crystal  symmetry  system  theory  remark  result
Ba4Pt  P2/m  -  HSE  -  density of states within about 0.2 eV of the Fermi level 0.617 states/eV per atom
ZrTiAs  I4/mmm  at 5 gigapascals  HSE  -  density of states within about 0.2 eV of the Fermi level 0.362 states/eV per atom
BaCaMg  I4mm  +1% biaxial strain in the (110) plane  MS1  -  density of states within about 0.2 eV of the Fermi level 1.095 states/eV per atom; mean Fermi velocity 3.284 10⁵ m/s; energy relative to the unstrained cell 0.716 meV/atom; mean in-plane stress, positive in tension 0.351 GPa
TiNbAl<sub>4</sub>  Amm2  -  WC  -  density of states within about 0.2 eV of the Fermi level 0.428 states/eV per atom
YRuCu  Imma  (001) plane strained biaxially by +2%  r2SCAN+SOC  -  density of states within about 0.2 eV of the Fermi level 0.657 states/eV per atom; energy relative to the unstrained cell 7.447 meV/atom; mean in-plane stress, positive in tension 3.306 GPa
LaCu<sub>2</sub>Ga<sub>3</sub>  P6/mmm  biaxially strained by +1.6% in the (10-10) plane, cell otherwise fixed  HSE  -  density of states within about 0.2 eV of the Fermi level 0.247 states/eV per atom; energy relative to the unstrained cell 5.535 meV/atom; mean in-plane stress, positive in tension 3.137 GPa
TaVMoRu  P4mm  -  HSEsol  -  density of states within about 0.2 eV of the Fermi level 0.246 states/eV per atom; mean Fermi velocity 4.782 10⁵ m/s
Er2BiO2  I4/mmm  on the lattice of La2BiO2  r²SCAN  -  density of states within about 0.2 eV of the Fermi level 2.182 states/eV per atom; spin polarisation near the Fermi level -90.89 %; largest spin moment on one atom 2.713 μB
AgFeSb  P4/nmm  -  PBEsol+SOC  -  density of states within about 0.2 eV of the Fermi level 0.569 states/eV per atom; largest spin moment on one atom 2.540 μB; largest orbital moment on one atom, in size 0.098 μB
InAuNiSn  P3m1  biaxially strained by +1.5% in the (11-20) plane, cell otherwise fixed  optB88-vdW  -  density of states within about 0.2 eV of the Fermi level 0.584 states/eV per atom; mean Fermi velocity 6.810 10⁵ m/s; mean in-plane stress, positive in tension 2.788 GPa
V2Au  C2/m  -0.8% uniaxial strain along [001]  GGA-PBEsol  -  density of states within about 0.2 eV of the Fermi level 0.989 states/eV per atom; energy relative to the unstrained cell 0.295 meV/atom; uniaxial stress, positive in tension -0.761 GPa
NiGe  P2<sub>1</sub>3  -  GGA-PBEsol  doubtful: the average over energy may be far from the value at the Fermi level itself, and can even change the other way  density of states within about 0.2 eV of the Fermi level 0.426 states/eV per atom
InNbCu<sub>4</sub>  F-43m  -  HSE  -  density of states within about 0.2 eV of the Fermi level 0.196 states/eV per atom; spin polarisation near the Fermi level 87.64 %; largest spin moment on one atom 1.685 μB
B<sub>4</sub>AlSb<sub>3</sub>As<sub>2</sub>  Imm2  -  WC  -  density of states within about 0.2 eV of the Fermi level 0.070 states/eV per atom
TiSn  P6<sub>3</sub>/mmc  -  SOGGA  doubtful: it relaxed to a cell whose proportions differ from the given one's by over 8%  density of states within about 0.2 eV of the Fermi level 0.866 states/eV per atom; mean Fermi velocity 2.472 10⁵ m/s
Ta<sub>4</sub>W  R-3m  -3% uniaxial strain parallel to [11-20]  HSE  -  density of states within about 0.2 eV of the Fermi level 0.834 states/eV per atom; uniaxial stress, positive in tension -6.495 GPa
Lu<sub>2</sub>Zn<sub>2</sub>Al<sub>4</sub>SiGe  Amm2  -  GGA-PBEsol  -  density of states within about 0.2 eV of the Fermi level 0.478 states/eV per atom
ordered Si<sub>0.5</sub>Ge<sub>0.125</sub>Sn<sub>0.375</sub>  Pmm2  (010) plane strained biaxially by -0.8%  vdW-DF3-opt1  -  density of states within about 0.2 eV of the Fermi level 0.037 states/eV per atom
Ti<sub>3</sub>Ir<sub>2</sub>PdGaAl<sub>2</sub>  Amm2  -  GAM  doubtful: it relaxed to a cell whose proportions differ from the given one's by over 8%  density of states within about 0.2 eV of the Fermi level 0.753 states/eV per atom
CMo<sub>2</sub>  P-3m1  (10-10) plane strained biaxially by -0.75%  r2SCAN+rVV10  -  density of states within about 0.2 eV of the Fermi level 0.452 states/eV per atom; mean Fermi velocity 6.657 10⁵ m/s; energy relative to the unstrained cell 2.592 meV/atom; mean in-plane stress, positive in tension -4.495 GPa
AgPdO<sub>2</sub>  Pmmm  -  r2SCAN+rVV10  -  density of states within about 0.2 eV of the Fermi level 0.403 states/eV per atom; mean Fermi velocity 3.384 10⁵ m/s
Ir<sub>5</sub>CuAl<sub>4</sub>  P4/mmm  in the unit cell of Ni<sub>5</sub>CuAl<sub>4</sub>  N12  -  density of states within about 0.2 eV of the Fermi level 0.214 states/eV per atom
TiSnS<sub>3</sub>Se  Pm  at 4 gigapascals  OFR2  -  density of states within about 0.2 eV of the Fermi level 0.225 states/eV per atom
Pd<sub>5</sub>Pt  P4/mmm  -  GGA-PBEsol  -  density of states within about 0.2 eV of the Fermi level 2.075 states/eV per atom